{"formula": "FePSe", "sg": "P2_1/c, No. 14", "case": "neutral P vacancy, supercell size: 48 atoms", "xc": "TM", "total spin magnetic moment of the cell [μ_B]": 5, "largest local spin magnetic moment μ_spin [μ_B]": 1.912}
{"formula": "Pt3TaS4Se4", "sg": "P3m1, No. 156", "case": "neutral Se vacancy (site 4 of 4), supercell size: 36 atoms", "xc": "LDA", "DOS within ~0.4 eV of EF [states/eV per atom]": 0.307}